{"formula": "PbBF5", "sg": "#31", "xc": "WC", "mean atomic volume [A^3/atom]": 12.2}
{"formula": "lead titanium sulfide PbTiS3", "sg": "#221", "xc": "r²SCAN", "mean atomic volume [A^3/atom]": 21.6}
{"formula": "intermetallic Mg2Co2Ga3", "sg": "#12", "case": "-2% biaxial strain in the (001) plane", "xc": "GGA-PBEsol", "mean atomic volume [A^3/atom]": 14.9}
{"formula": "Zn3Hg5Se4Te4", "sg": "#8", "xc": "Stillinger-Weber (force field)", "mean atomic volume [A^3/atom]": 28.7}